PBEsol on HSE06 geometries gives As on N's site next to a vacancy of N in wurtzite GaN [P63mc] (charge 0, spin 1/2, about Cs symmetry, nucleus: Ga with 4 N at 1.92 to 1.94 Å, 6.19 Å from the atom with the most spin) (remark: the isotropic part lacks core polarization) an isotropic hyperfine parameter a(⁶⁹Ga) of 65.9 MHz and a b(⁶⁹Ga) (axial hf term, A∥ = a + 2b) of 5.13 MHz.
r2SCAN on r2SCAN+rVV10 geometries predicts that a C atom (in C5H10O2; bonded to 4 C) of reacted tBuCOOH (turned into C6H13O2 (with CH3 from the slab, on Si)) on silylated SiO2 (α-cristobalite, (101) face) with 2.4 –OSi(CH₃)₃ and 2.4 residual OH per nm² (surface coverage 0.61 nm⁻²) (remark: one of several forms of this termination; other products may be lower) has a Bader effective charge of carbon in the ground state of 0.09 e, a Bader charge on C in the core-hole state, including the charge of the hole of -0.98 e and a gain in QTAIM electron population of the adsorbate due to the core hole (exaggerates the charge transfer) of 0.22.
transition-state theory on optB88-vdW//r2SCAN+rVV10 gives the reaction MoO2Br2 → MoO2Br* + Br* at a full inhibitor layer of bis(dimethylamino)dimethylsilane (bound by SiMe2(NMe2)2 + H* → SiC4H12N* + C2H7N; 1.8 per nm²), less one molecule per cell, on a-Al2O3 with a surface OH coverage of 7.2 per nm² (1.11 nm² supercell, gas pressure 10 Pa) (remark: not checked against measurements; one patch of a glass that a learned potential made; the slab has a lower form; with estimated vibrations) a log10 of the first-order rate constant for reaction of the adsorbed species, in s⁻¹, at 400 °C of 3.0.
ωB97M-V//ωB97X-D3(BJ) predicts that gaseous Ir(O)H (name: hydridooxoiridium) has a ground state multiplicity M of 3.
transition-state theory on optB88-vdW//r2SCAN+rVV10 predicts that the reaction [C4H10O3P]H* + Hf(MeCp)2Me(OMe) → [C4H10O3P]Hf(MeCp)2(OMe)* + CH4 (Hf(MeCp)2Me(OMe) = methoxo(methyl)bis(methylcyclopentadienyl)hafnium) at a full inhibitor layer of butylphosphonic acid (bound by BuPO3H2 → PC4H10O3* + ½ H2; 5.4 per nm²) on clean (110) surface of tungsten (1.48 nm² supercell, gas pressure 10 Pa) (remark: not checked against measurements; from a constrained structure, not a true saddle; the final products' energy is unknown; with estimated vibrations) has a log10 of the net rate per site in s⁻¹ at 150 °C, for this reaction in the absence of competing ones of -55.9, a log10 of the net rate per site in s⁻¹ at 250 °C, for this reaction in the absence of competing ones of -46.2 and a log10 of the net rate per site in s⁻¹ at 350 °C, for this reaction in the absence of competing ones of -39.6.
optB88-vdW//r2SCAN+rVV10 gives the reaction MoCl5 → MoCl4* + Cl* at a full inhibitor layer of butyltrihydroxysilane (bound by Si(nBu)(OH)3 → SiC4H11O3* + ½ H2; 5.6 per nm²), less one molecule per cell, on TiN(100) (clean surface) (1.78 nm² periodic slab model) (remark: not checked against measurements; a product has no bond to the surface, and might desorb) a ΔE_rxn (separated reactants → adsorbed products) of -2.14 eV.
r2SCAN gives an O atom (bonded to 2 In and 1 Zn; 3.81 Å from the defect) at an O vacancy holding two H (charge +2; as one H on metal and a hydroxyl; the missing O was bonded to 2 In, 1 Ga and 1 Zn; nearest metals Ga at 1.9 Å, In at 2.2 Å, In at 2.6 Å, Zn at 2.6 Å and Zn at 3.5 Å) in amorphous InGaZnO4 with a low mass density of 4.75 g cm⁻³ (remark: such values missed their lab check; a learned potential made the glass) an oxygen-17 quadrupolar coupling C_Q of 5.11 MHz and a quadrupolar asymmetry of 0.66.
transition-state theory with Eckart tunneling on PW6B95-D3(BJ)//ωB97X-D3(BJ) predicts that the gas-phase reaction HfCl4 + cyclo[OSiH2OSiH2OSiH2OSiH2] → Hf(OSiH2OSiH2OSiH2OSiH2Cl)Cl3 (second reactant: a molecular model of a siloxane ring of four Si; surface modeled: silica) (remark: not checked against measurements; another of the model's groups binds in the highest saddle, which may lie too low) has a base-10 logarithm of the limiting high-pressure rate constant k∞ in cm³ molecule⁻¹ s⁻¹ at 100 °C of -18.5, a base-10 logarithm of the limiting high-pressure rate constant k∞ in cm³ molecule⁻¹ s⁻¹ at 200 °C of -17.9, a base-10 logarithm of the limiting high-pressure rate constant k∞ in cm³ molecule⁻¹ s⁻¹ at 300 °C of -17.5 and a base-10 logarithm of the limiting high-pressure rate constant k∞ in cm³ molecule⁻¹ s⁻¹ at 400 °C of -17.1.